DFT results

Sb2O3 (Pccn) / r²SCAN / elastic modulus c11 30.4 GPa / elastic modulus c12 2.3 GPa / elastic modulus c13 14.8 GPa / elastic modulus c22 91.4 GPa / elastic modulus c23 -7.5 GPa / elastic modulus c33 96.7 GPa
In2BiSb (I-42d) / r2SCAN+rVV10 / elastic modulus c11 58.7 GPa / elastic modulus c12 33.4 GPa / elastic modulus c13 33.5 GPa / elastic modulus c33 58.5 GPa / elastic modulus c44 26.1 GPa / elastic modulus c66 26.0 GPa